Formula; Space group; Method; Formation energy [eV atom⁻¹]
tetragonal HfIrSb (hafnium iridium antimonide); P-42m, #111; HSE06; -0.85